Computed values

Compound; System; Theory; N↑ − N↓ summed over all Ga atoms [electrons]; N↑ − N↓ summed over all Ge atoms [electrons]; N↑ − N↓ summed over all N atoms [electrons]
alpha-GaN; Ge_Ga–Nᵢ complex, spin-1/2 center with charge +1 and roughly C1 symmetry; PBEsol on HSE06 geometries; 0.07; 0.02; 0.91